- amorphous SiO₂ with 4.1 OH/nm², reaction O-[C4H12NSi]* + Mo(NtBu)2(NMe2)2 → O-Mo(NtBu)2(NMe2)* + [C4H12NSi]NMe2 (Mo(NtBu)2(NMe2)2 = bis(tert-butylimido)bis(dimethylamido)molybdenum) at a full inhibitor layer of bis(dimethylamino)dimethylsilane (bound by SiMe2(NMe2)2 + H* → SiC4H12N* + C2H7N; 2.1 per nm²), less one molecule per cell,, 1.45 nm² surface unit cell, gas-phase pressure of 10 Pa: transition-state theory on optB88-vdW//r2SCAN+rVV10 (remark: not checked against measurements; one patch of a glass that a learned potential made; the reference layer relaxed to a lower form; the slab has a lower form; with estimated vibrations) log10 of the rate constant from the adsorbed state in s⁻¹ at 250 °C -8.2